DFT results

Q: What does DFT (PBE) give for a (110) slab of NiVSi in F-43m (d_slab = 5.7 Å)?
A: The highest spin moment of any atom is 0.813 Bohr magnetons.